According to r2SCAN, tetragonal intermetallic Hf$_4$Ir$_5$Zn (P4/mmm) has a zinc electric field gradient (V$_{zz}$) of -0.65 ×10²¹ V/m², an EFG asymmetry parameter η at the Zn site of 0.00, a modulus of the zinc nuclear quadrupole coupling e²Qq/h of 1.91 MHz and a frequency of the uppermost Zn NQR line of 0.574 MHz.
According to r2SCAN, BaAg2F4 (I41/a) has a silver electric field gradient (V$_{zz}$) of 17.6 ×10²¹ V/m², an EFG asymmetry parameter η at the Ag site of 0.48, a barium electric field gradient (V$_{zz}$) of -4.98 ×10²¹ V/m², an EFG asymmetry parameter η at the Ba site of 0.00, a modulus of the barium nuclear quadrupole coupling e²Qq/h of 28.4 MHz and a frequency of the uppermost Ba NQR line of 14.2 MHz.
According to r2SCAN+rVV10, hexagonal ScHBr$_2$ (P6$_3$/mmc) has a scandium electric field gradient (V$_{zz}$) of 1.62 ×10²¹ V/m², an EFG asymmetry parameter η at the Sc site of 0.00, a modulus of the scandium nuclear quadrupole coupling e²Qq/h of 8.62 MHz, a frequency of the uppermost Sc NQR line of 1.85 MHz, a hydrogen electric field gradient (V$_{zz}$) of -0.50 ×10²¹ V/m² and an EFG asymmetry parameter η at the H site of 0.00.
According to r2SCAN, tetragonal intermetallic Ti$_5$MnCo$_4$ (P4/mmm) has a manganese electric field gradient (V$_{zz}$) of 2.20 ×10²¹ V/m², an EFG asymmetry parameter η at the Mn site of 0.00, a modulus of the manganese nuclear quadrupole coupling e²Qq/h of 17.6 MHz and a frequency of the uppermost Mn NQR line of 5.27 MHz.
According to r2SCAN+rVV10, Cd2GeBr6 (P-31m) has a bromine electric field gradient (V$_{zz}$) of -3.51 ×10²¹ V/m², an EFG asymmetry parameter η at the Br site of 0.02, a modulus of the bromine nuclear quadrupole coupling e²Qq/h of 26.2 MHz and a frequency of the uppermost Br NQR line of 13.1 MHz.
According to r2SCAN, orthorhombic GaOF (Fddd) has a gallium electric field gradient (V$_{zz}$) of 5.81 ×10²¹ V/m², an EFG asymmetry parameter η at the Ga site of 0.79, a modulus of the gallium nuclear quadrupole coupling e²Qq/h of 24.0 MHz, a frequency of the uppermost Ga NQR line of 13.2 MHz, an oxygen electric field gradient (V$_{zz}$) of -0.46 ×10²¹ V/m² and an EFG asymmetry parameter η at the O site of 0.07.
At the r2SCAN level, orthorhombic Au$_2$GeSb (Pmmn) shows a germanium electric field gradient (V$_{zz}$) of 0.91 ×10²¹ V/m², an EFG asymmetry parameter η at the Ge site of 0.84, a modulus of the germanium nuclear quadrupole coupling e²Qq/h of 4.31 MHz, a frequency of the uppermost Ge NQR line of 0.675 MHz, an antimony electric field gradient (V$_{zz}$) of 3.48 ×10²¹ V/m² and an EFG asymmetry parameter η at the Sb site of 0.38.
At the r2SCAN level, monoclinic intermetallic Sr$_2$Ag$_2$Al$_3$ (C2/m) shows a strontium electric field gradient (V$_{zz}$) of 6.78 ×10²¹ V/m², an EFG asymmetry parameter η at the Sr site of 0.91, a modulus of the strontium nuclear quadrupole coupling e²Qq/h of 50.0 MHz, a frequency of the uppermost Sr NQR line of 7.74 MHz, a silver electric field gradient (V$_{zz}$) of 7.06 ×10²¹ V/m² and an EFG asymmetry parameter η at the Ag site of 0.27.
According to r2SCAN, hexagonal Ca$_3$MoN$_3$ (calcium molybdenum nitride) (P6$_3$/m) has a calcium electric field gradient (V$_{zz}$) of 3.40 ×10²¹ V/m², an EFG asymmetry parameter η at the Ca site of 0.28, a modulus of the calcium nuclear quadrupole coupling e²Qq/h of 3.35 MHz, a frequency of the uppermost Ca NQR line of 0.713 MHz, a molybdenum electric field gradient (V$_{zz}$) of 28.2 ×10²¹ V/m² and an EFG asymmetry parameter η at the Mo site of 0.00.
According to r2SCAN, monoclinic ZnAl$_2$S$_4$ (zinc aluminum sulfide) (Pm) has a zinc electric field gradient (V$_{zz}$) of 3.84 ×10²¹ V/m², an EFG asymmetry parameter η at the Zn site of 0.44, a modulus of the zinc nuclear quadrupole coupling e²Qq/h of 11.3 MHz and a frequency of the uppermost Zn NQR line of 3.29 MHz.
According to r2SCAN, CaIn2F8 (C2/m) has a calcium electric field gradient (V$_{zz}$) of 4.90 ×10²¹ V/m², an EFG asymmetry parameter η at the Ca site of 0.64, a modulus of the calcium nuclear quadrupole coupling e²Qq/h of 4.84 MHz, a frequency of the uppermost Ca NQR line of 0.993 MHz, an indium electric field gradient (V$_{zz}$) of -9.02 ×10²¹ V/m² and an EFG asymmetry parameter η at the In site of 0.17.
At the r2SCAN+rVV10 level, tetragonal Fr$_2$SbCl$_5$ (I4mm) shows a francium electric field gradient (V$_{zz}$) of 9.99 ×10²¹ V/m², an EFG asymmetry parameter η at the Fr site of 0.06, an antimony electric field gradient (V$_{zz}$) of -17.2 ×10²¹ V/m², an EFG asymmetry parameter η at the Sb site of 0.00, a modulus of the antimony nuclear quadrupole coupling e²Qq/h of 225 MHz and a frequency of the uppermost Sb NQR line of 67.6 MHz.
According to r2SCAN+rVV10, monoclinic La$_3$PSe$_2$ (C2/c) has a phosphorus electric field gradient (V$_{zz}$) of -0.63 ×10²¹ V/m² and an EFG asymmetry parameter η at the P site of 0.07.
At the r2SCAN level, monoclinic TaFe$_2$B$_2$ (tantalum iron boride) (P2$_1$/m) shows a tantalum electric field gradient (V$_{zz}$) of 12.4 ×10²¹ V/m², an EFG asymmetry parameter η at the Ta site of 0.79, a modulus of the tantalum nuclear quadrupole coupling e²Qq/h of 953 MHz and a frequency of the uppermost Ta NQR line of 191 MHz.
At the r2SCAN+U level, monoclinic LiSr$_2$PuO$_6$ (lithium strontium plutonium oxide) (P2$_1$/c) shows a lithium electric field gradient (V$_{zz}$) of -0.027 ×10²¹ V/m², an EFG asymmetry parameter η at the Li site of 0.79, a modulus of the lithium nuclear quadrupole coupling e²Qq/h of 0.026 MHz, a frequency of the uppermost Li NQR line of 0.014 MHz, a strontium electric field gradient (V$_{zz}$) of -4.07 ×10²¹ V/m² and an EFG asymmetry parameter η at the Sr site of 0.60.
According to r2SCAN+rVV10, monoclinic Cs$_2$Li$_2$SnBr$_6$ (cesium lithium tin bromide) (C2/m) has a cesium electric field gradient (V$_{zz}$) of -1.05 ×10²¹ V/m², an EFG asymmetry parameter η at the Cs site of 0.26, a modulus of the cesium nuclear quadrupole coupling e²Qq/h of 0.087 MHz, a frequency of the uppermost Cs NQR line of 0.019 MHz, a lithium electric field gradient (V$_{zz}$) of 0.23 ×10²¹ V/m² and an EFG asymmetry parameter η at the Li site of 0.04.
According to r2SCAN, Cu5ZnAl2 (P4/mmm) has a zinc electric field gradient (V$_{zz}$) of -0.26 ×10²¹ V/m², an EFG asymmetry parameter η at the Zn site of 0.00, a modulus of the zinc nuclear quadrupole coupling e²Qq/h of 0.769 MHz and a frequency of the uppermost Zn NQR line of 0.231 MHz.
According to r2SCAN, monoclinic Gd(OH)S (P2$_1$/m) has a gadolinium electric field gradient (V$_{zz}$) of 6.27 ×10²¹ V/m², an EFG asymmetry parameter η at the Gd site of 0.62, a modulus of the gadolinium nuclear quadrupole coupling e²Qq/h of 193 MHz, a frequency of the uppermost Gd NQR line of 102 MHz, an oxygen electric field gradient (V$_{zz}$) of 11.2 ×10²¹ V/m² and an EFG asymmetry parameter η at the O site of 0.02.
At the r2SCAN level, tetragonal Ca$_8$MgN$_4$ (calcium magnesium nitride) (I4/m) shows a magnesium electric field gradient (V$_{zz}$) of 0.94 ×10²¹ V/m², an EFG asymmetry parameter η at the Mg site of 0.00, a modulus of the magnesium nuclear quadrupole coupling e²Qq/h of 4.54 MHz, a frequency of the uppermost Mg NQR line of 1.36 MHz, a nitrogen electric field gradient (V$_{zz}$) of -1.20 ×10²¹ V/m² and an EFG asymmetry parameter η at the N site of 0.50.
At the r2SCAN level, trigonal K$_2$IrCuH$_6$ (potassium iridium copper hydride) (P$\bar{3}$m1) shows a potassium electric field gradient (V$_{zz}$) of 2.36 ×10²¹ V/m², an EFG asymmetry parameter η at the K site of 0.00, a modulus of the potassium nuclear quadrupole coupling e²Qq/h of 3.45 MHz, a frequency of the uppermost K NQR line of 1.72 MHz, a copper electric field gradient (V$_{zz}$) of -10.6 ×10²¹ V/m² and an EFG asymmetry parameter η at the Cu site of 0.00.
At the r2SCAN+rVV10 level, triclinic C$_{12}$H$_8$BrClN$_2$O$_4$ (P$\bar{1}$) shows a bromine electric field gradient (V$_{zz}$) of 74.2 ×10²¹ V/m², an EFG asymmetry parameter η at the Br site of 0.14, a modulus of the bromine nuclear quadrupole coupling e²Qq/h of 554 MHz, a frequency of the uppermost Br NQR line of 278 MHz, a chlorine electric field gradient (V$_{zz}$) of 36.9 ×10²¹ V/m² and an EFG asymmetry parameter η at the Cl site of 0.20.
According to r2SCAN, hexagonal Y$_5$Ge$_3$C (P6$_3$/mcm) has a germanium electric field gradient (V$_{zz}$) of 9.93 ×10²¹ V/m², an EFG asymmetry parameter η at the Ge site of 0.22, a modulus of the germanium nuclear quadrupole coupling e²Qq/h of 47.1 MHz, a frequency of the uppermost Ge NQR line of 7.81 MHz, a carbon electric field gradient (V$_{zz}$) of -1.14 ×10²¹ V/m² and an EFG asymmetry parameter η at the C site of 0.00.
At the r2SCAN level, tetragonal intermetallic Ca$_5$MgZn$_2$ (I4/mcm) shows a magnesium electric field gradient (V$_{zz}$) of -0.30 ×10²¹ V/m², an EFG asymmetry parameter η at the Mg site of 0.00, a modulus of the magnesium nuclear quadrupole coupling e²Qq/h of 1.43 MHz, a frequency of the uppermost Mg NQR line of 0.430 MHz, a zinc electric field gradient (V$_{zz}$) of -2.79 ×10²¹ V/m² and an EFG asymmetry parameter η at the Zn site of 0.19.
According to r2SCAN, orthorhombic intermetallic YSc$_3$Ga$_2$ (Immm) has an yttrium electric field gradient (V$_{zz}$) of -2.35 ×10²¹ V/m² and an EFG asymmetry parameter η at the Y site of 0.64.
At the r2SCAN level, trigonal Li$_3$CeSb$_2$ (lithium cerium antimonide) (P$\bar{3}$m1) shows an antimony electric field gradient (V$_{zz}$) of 1.64 ×10²¹ V/m², an EFG asymmetry parameter η at the Sb site of 0.02, a modulus of the antimony nuclear quadrupole coupling e²Qq/h of 21.5 MHz and a frequency of the uppermost Sb NQR line of 6.46 MHz.
According to r2SCAN, rhombohedral Na$_7$Ta(SO$_4$)$_6$ (R$\bar{3}$) has a tantalum electric field gradient (V$_{zz}$) of -3.57 ×10²¹ V/m², an EFG asymmetry parameter η at the Ta site of 0.00, a modulus of the tantalum nuclear quadrupole coupling e²Qq/h of 273 MHz, a frequency of the uppermost Ta NQR line of 58.6 MHz, a sulfur electric field gradient (V$_{zz}$) of 6.06 ×10²¹ V/m² and an EFG asymmetry parameter η at the S site of 0.13.
At the r2SCAN level, Mn4As6S3 (R3m) shows a sulfur electric field gradient (V$_{zz}$) of -2.05 ×10²¹ V/m², an EFG asymmetry parameter η at the S site of 0.75, a modulus of the sulfur nuclear quadrupole coupling e²Qq/h of 3.45 MHz and a frequency of the uppermost S NQR line of 1.88 MHz.
At the r2SCAN level, tetragonal intermetallic Sr$_3$Ca$_{12}$Al (P4/mmm) shows an aluminum electric field gradient (V$_{zz}$) of 1.03 ×10²¹ V/m², an EFG asymmetry parameter η at the Al site of 0.00, a modulus of the aluminum nuclear quadrupole coupling e²Qq/h of 3.64 MHz and a frequency of the uppermost Al NQR line of 1.09 MHz.
According to r2SCAN, tetragonal intermetallic Sr$_2$CuAu$_4$Zn$_3$ (P$\bar{4}$m2) has a copper electric field gradient (V$_{zz}$) of 1.89 ×10²¹ V/m², an EFG asymmetry parameter η at the Cu site of 0.00, a modulus of the copper nuclear quadrupole coupling e²Qq/h of 10.1 MHz and a frequency of the uppermost Cu NQR line of 5.03 MHz.
According to r2SCAN, orthorhombic ScCuB (scandium copper boride) (Cmcm) has a scandium electric field gradient (V$_{zz}$) of -0.69 ×10²¹ V/m², an EFG asymmetry parameter η at the Sc site of 0.02, a modulus of the scandium nuclear quadrupole coupling e²Qq/h of 3.68 MHz, a frequency of the uppermost Sc NQR line of 0.788 MHz, a copper electric field gradient (V$_{zz}$) of -2.33 ×10²¹ V/m² and an EFG asymmetry parameter η at the Cu site of 0.29.
According to r2SCAN, CuMn3Sn2S8 (R3m) has a copper electric field gradient (V$_{zz}$) of 1.44 ×10²¹ V/m², an EFG asymmetry parameter η at the Cu site of 0.07, a modulus of the copper nuclear quadrupole coupling e²Qq/h of 7.68 MHz, a frequency of the uppermost Cu NQR line of 3.84 MHz, a manganese electric field gradient (V$_{zz}$) of 1.48 ×10²¹ V/m² and an EFG asymmetry parameter η at the Mn site of 0.80.
According to r2SCAN, rhombohedral Sr$_6$CdSn(BO$_3$)$_6$ (R$\bar{3}$) has a tin electric field gradient (V$_{zz}$) of 2.39 ×10²¹ V/m², an EFG asymmetry parameter η at the Sn site of 0.00, a boron electric field gradient (V$_{zz}$) of 2.68 ×10²¹ V/m², an EFG asymmetry parameter η at the B site of 0.34, a modulus of the boron nuclear quadrupole coupling e²Qq/h of 2.63 MHz and a frequency of the uppermost B NQR line of 1.34 MHz.